Simulation summary

BaMg2P2 (space group I4/mmm) was studied in r2SCAN, where its theoretical band gap equals 1.06 eV.
Within TASK, Ca2N2S (space group C2/c) (+1.6% uniaxial strain along [010]) is found to have a density of states within about 0.2 eV of the Fermi level of 0.486 states/eV per atom.
CoCuNi2 (space group P2/m) was studied in PBEsol, where its volume equals 10.6 Å³ per atom.
Within PBEsol, Hf4CuZnN2 (space group P-6m2) is found to have a formation energy of -0.96 eV per atom.
Within HSEsol, La2PtAl3 (space group R-3m) (under 2 GPa pressure) is found to have a volume of 20.3 Å³ per atom.
MgCdZnO3 (space group R3m) was studied in SevenNet-l3i5+D3(BJ) (machine-learned potential), where its elastic constant C44 equals 22.33 GPa, its Poisson's ratio (Hill average) equals 0.388, its longitudinal speed of sound in a polycrystal equals 5.464 km/s, its transverse speed of sound in a polycrystal equals 2.337 km/s and its elastic Debye temperature equals 330.4 K.
YInSe2 (space group R3m) was studied in PBEsol (remark: doubtful: it relaxed to a cell whose proportions differ from the given one's by over 8%), where its theoretical smallest direct gap equals 1.534 eV.
B3Al2P2Sb3 (space group R3m) was studied in PET-MAD-S 1.6 (machine-learned potential) (remark: without LO-TO splitting), where its highest zone-center phonon frequency equals 664 cm⁻¹.
Within r2SCAN, Mg2Sc6FeCo3 (space group I4mm) is found to have a density of states within about 0.4 eV of the Fermi level of 0.653 states/eV per atom, a spin polarisation near the Fermi level of 2.51 %, a highest zone-centre vibration of the computed cell of 276.8 cm⁻¹, a largest spin moment on one atom of 1.293 μB and an energy of mixing from MgSc3Co2 and MgSc3Fe2 in the P4/mmm structure of -0.029 meV/atom.
Within LDA, Sr2CaSbBr2Cl (space group P4/mmm) (remark: doubtful) is found to have a mean electronic relative permittivity of 5.049 and a long-wavelength refractive index (mean over directions) of 2.247.
Within r2SCAN+D3(BJ), SnHfTa2S8 (space group P2/m) is found to have a volume of 21.3 Å³ per atom.
La2Ir2Cu (space group Immm) was studied in SCAN, where its theoretical band gap equals 0.00 eV.
Zr3ON (space group R32) was studied in PBEsol, where its formation energy equals -1.93 eV per atom.
Within r2SCANh, In2Al3As3P2 (space group Imm2) (under 2 GPa pressure) is found to have a theoretical band gap of 2.06 eV.
LaInS2 (space group R-3m) was studied in PET-MAD-S 1.6 (machine-learned potential), where its formation energy equals -1.50 eV per atom.
Within vdW-DF-cx, RuSi (space group P2_1/c) is found to have a density of states within about 0.2 eV of the Fermi level of 0.545 states/eV per atom.
TiMo3Ru4 (space group P-6m2) was studied in HSE06, where its lowest optical phonon at the zone centre (negative if imaginary) equals -76.76 cm⁻¹.
Within SCAN, SnSi5 (space group P3m1) (remark: doubtful: the gap is so narrow that the bands may be inverted) is found to have a mean electron effective mass of 0.29 electron masses.
LiPd2Au9 (space group P-3m1) was studied in LDA, where its volume equals 15.8 Å³ per atom.
Within HSE06, 4H-ZnS (space group P6_3mc) ((0001)-plane biaxial strain: +1.2%) is found to have a theoretical smallest direct gap of 3.413 eV. Measurements on unstrained ZnS (4H, P63mc) find a band gap of 3.85 eV.
NbNi2 (space group P6/mmm) was studied in HISS, where its bulk modulus equals 220 GPa.
Within r2SCAN, ordered Cd0.6Hg0.4S (space group R3m) (-2% [0001] uniaxial strain) is found to have a lowest optical phonon at the zone centre (negative if imaginary) of 19.03 cm⁻¹.
Ca2PdAu (space group Fm-3m) ((110)-plane biaxial strain: +1%) was studied in HSE06, where its theoretical band gap equals 0.00 eV.
WAl5 (space group R32) (+3.6% strain along the [1-100] axis, no transverse cell relaxation) was studied in HISS, where its theoretical band gap equals 0.00 eV.